First-principles data

crystal & space group & system & method & remark & result \\
\hline
Al3As2P & P3m1 & - & r2SCAN & without LO-TO splitting & highest zone-center phonon frequency 435 cm⁻¹ \\
Ga3AlAs4 & P-4m2 & -1% biaxial strain in the (001) plane & PBEsol & - & lattice constant a 3.985 Å; lattice constant c 11.47 Å; density 4.885 g/cm³; mean distance to the nearest neighbour 2.453 Å; shortest distance from Ga to its first shell of neighbours 2.455 Å; longest distance from Ga to its first shell of neighbours 2.458 Å \\
MgZnSe2 & Cm & +2.4% uniaxial strain along [001] & PBEsol & - & longest distance from Mg to its first shell of neighbours 2.607 Å; mean transverse strain -0.805 % \\
Al8 Mo1 Ti3 & Imm2, orthorhombic & +3% biaxial (001) strain at constant perpendicular cell length & PBEsol & - & mean distance to the nearest neighbour 2.726 Å; shortest distance from Ti to its first shell of neighbours 2.749 Å; longest distance from Ti to its first shell of neighbours 3.058 Å \\
Be1 Pb1 S2 & R$\bar{3}$m, rhombohedral & - & MACE-MPA-0 (machine-learned potential) & - & elastic constant C11 49.95 GPa; elastic constant C12 118.3 GPa; elastic constant C13 46.00 GPa; elastic constant C33 167.7 GPa; elastic constant C44 17.78 GPa \\
cobalt aluminide & Pm$\bar{3}$m, cubic & lattice fixed to that of IrAl & PBE & - & density of states within about 0.2 eV of the Fermi level 0.605 states/eV per atom; mean Fermi velocity 2.751 10⁵ m/s; largest spin moment on one atom 0.123 μB; Drude plasma energy (mean over directions) 3.614 eV; resistivity times mean free path, ρλ (mean over directions) 16.68 10⁻¹⁶ Ω m²; spin polarisation near the Fermi level 35.89 % \\
Co2 Mn1 & Fd$\bar{3}$m, cubic & - & WC & - & net magnetic moment 2.2 μB per atom \\
In8 La1 Mn4 & I4/mmm, tetragonal & - & r2SCAN & - & net magnetic moment 1.1 μB per atom \\